Computed values

Pd-Au compound PdAu₂ in Immm, no. 71
functional: MS2
magnetization M: 0.00 Bohr magnetons per atom

magnesium zinc beryllium telluride MgZn₂Be₂Te₅ in Pc, no. 7
functional: r²SCAN+rVV10
magnetization M: 0.00 Bohr magnetons per atom

yttrium manganese oxide YMn₃O₅ in R-3m, no. 166
functional: r2SCAN meta-GGA
magnetization M: 0.00 Bohr magnetons per atom

dysprosium copper germanide DyCuGe₃ in Cmmm, no. 65
functional: r2SCAN meta-GGA
remark: 4f moments left out
magnetization M: 0.00 Bohr magnetons per atom